{"compound": "PdNbTe2", "space_group": "P21/c", "method": "rVV10", "ΔE_f [eV/atom]": -0.36}